Simulation summary

[PBE0] MgHfO3 (magnesium hafnate) (R-3) (remark: without LO-TO splitting): highest-frequency Γ mode without LO–TO splitting = 676 1/cm
[r²SCAN+DMFT at 600 K with a fixed double counting, paramagnetic, with an assumed rate for phonons] MnFeGa (P6_3/mmc), double counting: fixed, bands: r2scan, kelvin: 600: electrical resistivity at 600 K from dynamical mean-field theory = 144 micro-ohm cm, DFT+DMFT thermopower S(600 K) = -7.4 μV/K